Simulation summary

| Compound | Symmetry | Functional | Remark | Magnetic moment [μB per atom] |
|---|---|---|---|---|
| KNbWO6 | P2 | r²SCAN | - | 0.0 |
| LaAu2Al2 | I4/mmm | GGA-PBEsol | - | 0.0 |
| Tl2SnSb2S6 | P-3 | r2SCAN+rVV10 | - | 0.0 |
| plumbous oxide (PbO) | I4/mmm | HSE | - | 0.0 |
| V2Re2OsSi | Cmmm | r²SCAN | - | 0.0 |
| YHf3S6 | C2/m | r²SCAN | - | 0.0 |
| MgGa | Cmcm | r²SCAN | - | 0.0 |
| Na2CaTa2O7 | I4/mmm | HSE | - | 0.0 |
| Tb2TcAl | Fm-3m | r2SCAN+rVV10 | 4f moments left out | 0.0 |
| CoAlH6 | R-3 | GGA-PBEsol | - | 0.0 |
| YGeB | I41md | r²SCAN | - | 0.0 |
| K2ZrSb2O6 | R-3m | r²SCAN | - | 0.0 |
| IrTeI | C2/m | r2SCAN+rVV10 | - | 0.0 |
| Ba2Rh3Pt | R-3m | r2SCAN+rVV10 | the magnetic order is undecided | 0.1 |
| NaTaWB6 | P-6m2 | r²SCAN | - | 0.0 |
| Pb3Bi2 | R-3m | r2SCAN+rVV10 | - | 0.0 |
| PrPdSb2 | P4/nmm | r2SCAN+rVV10 | 4f moments left out | 0.0 |
| La2OsN4 | I4/mmm | r²SCAN | - | 0.0 |
| Y3MgN | Pm-3m | r²SCAN | - | 0.0 |
| Zn2Se4O9 | P-1 | r²SCAN | - | 0.0 |
| Sr4In2N | Cmmm | r²SCAN | - | 0.0 |
| Tl4SiO4 | I41/a | r²SCAN | - | 0.0 |
| Na2Be3O4 | C2 | r²SCAN | - | 0.0 |
| Ti2NbIn | Fm-3m | GGA-PBEsol | - | 0.0 |
| KHgSb | P4/nmm | r²SCAN | - | 0.0 |
| Na5SnSb | R3m | GGA-PBE | - | 0.0 |
| Sr2Pb | P6_3/mmc | r²SCAN | - | 0.0 |
| SmSBr | P2_1/c | r2SCAN+rVV10 | 4f moments left out | 0.0 |
| PtTeSe | P-3m1 | r2SCAN+D4 | - | 0.0 |
| Zr4C3S | R-3m | GGA-PBEsol | - | 0.0 |
| CuInGeSe4 | I-4 | r²SCAN | - | 0.0 |
| CaMgZnP2 | P3m1 | HSE | - | 0.0 |